First-principles data

rev-vdW-DF2 run on CH₂NH₂(ads) → CH₂(ads) + NH₂(ads) on Mo(110) (remark: not checked against measurements) finished: ΔE_rxn (species adsorbed separately) = -0.90 eV
rev-vdW-DF2//r²SCAN+rVV10 run on amorphous Al₂O₃ surface bearing 7.2 OH groups per nm², reaction O-H* + SiHCl3 → O-SiHCl2* + HCl, 1.11 nm² supercell (remark: not checked against measurements; one patch of a glass that a learned potential made; other bonds change too; the slab has a lower form) finished: reaction energy with the products still adsorbed, referenced to the separated reactants = -1.27 eV, ΔE_rxn (separated reactants → separated products) = -0.88 eV, energy of desorption of the volatile product = 0.38 eV
RPBE//rev-vdW-DF2 run on CH₂CO(ads) → CH₂(ads) + CO(ads) on W(110) (remark: not checked against measurements) finished: ΔE_rxn (species adsorbed separately) = -0.22 eV
rev-vdW-DF2 run on HCN* → CH* + N* on the Si-terminated tetragonal MoSi₂(112) surface (remark: not checked against measurements; the surface itself rearranges) finished: ΔE_rxn (species adsorbed separately) = -0.86 eV
rev-vdW-DF2 run on CH₃CHCH(ads) → CH₃CCH(ads) + H(ads) on RhAl(110) with mixed Al/Rh termination (remark: not checked against measurements) finished: ΔE_rxn (species adsorbed separately) = -0.43 eV
RPBE//rev-vdW-DF2 run on CH₃C(CH₂)CHC(CH₂)CH₂* + O* → CH₃C(CH)CHC(CH₂)CH₂* + OH* step on the (101̄5) surface of Ru (remark: not checked against measurements) finished: ΔE_rxn (species adsorbed separately) = 0.53 eV
r²SCAN+rVV10 run on Re(0001) with 1.0 Cl per nm² on its terrace, etch step *ReCl3 + *Cl → ReCl4(g) (the Re is an adatom, and takes Cl from the terrace), 1.05 nm² cell (remark: not checked against measurements) finished: surface reaction energy before product desorption = 0.59 eV
r²SCAN+rVV10 run on Ge-terminated Si(001)-(2×1), clean apart from the reaction site, with Ge as the top atomic layer, reaction SiH3* → SiH2* + H* (decomposition of an adsorbed fragment; the group's H moves to a surface Ge atom that is three or more bonds from its site, and its Si atom bonds to a surface Ge atom that is two bonds from its site) at the two atoms of one dimer (Ge-SiH3 and Ge-H), 2.36 nm² surface cell (remark: not checked against measurements) finished: E_rxn to the product, at the best site located = -0.33 eV